{"compound": "MnFeNi2", "space_group": "Pmm2", "system": "-3.6% uniaxial strain parallel to [100]", "method": "SCAN", "calculated band gap [eV]": 0.00}
{"compound": "Al3P2As", "space_group": "P3m1", "method": "HSE06", "calculated band gap [eV]": 2.07}
{"compound": "PbSi5N8", "space_group": "R-3m", "system": "+4.5% (0001) biaxial strain", "method": "LDA", "calculated band gap [eV]": 0.64}
{"compound": "Ge6SeTe5", "space_group": "Cm", "system": "+2% (001) biaxial strain", "method": "HSE06@PBE", "calculated band gap [eV]": 0.57}
{"compound": "high-temperature clinoenstatite (MgSiO3)", "system": "+1% uniaxial strain parallel to [100]", "method": "HSE06@PBE", "calculated band gap [eV]": 6.33, "measured": "unstrained MgSiO3 (enstatite, Pbca): band gap = 8.8 eV (300 K, normal-incidence specular reflectance)"}
{"compound": "Pb2SbBr", "space_group": "P4/mmm", "system": "same cell size and shape as Pb2SbCl", "method": "PBE", "calculated band gap [eV]": 0.00}
{"compound": "WMo3Se2Te6", "space_group": "Pm", "system": "+0.5% (001) biaxial strain", "method": "rev-vdW-DF2", "calculated band gap [eV]": 0.69}
{"compound": "Li2CdSiSe4", "space_group": "I-4", "method": "LDA", "calculated band gap [eV]": 2.35}
{"compound": "Ta2O5", "space_group": "Cmmm", "method": "SCAN", "calculated band gap [eV]": 2.52, "measured": "Ta2O5 (phase not stated): band gap = 4.0 eV (approximate)"}
{"compound": "InAlPAs", "space_group": "Pmm2", "system": "+1% uniaxial strain parallel to [001]", "method": "GW (G0W0 from PBE)", "calculated band gap [eV]": 1.65}
{"compound": "Sb2B3N5", "space_group": "R3m", "method": "PBE", "calculated band gap [eV]": 0.00}
{"compound": "MnZn5O6", "space_group": "P3m1", "system": "+3% uniaxial strain along [11-20]", "method": "LDA", "calculated band gap [eV]": 0.00}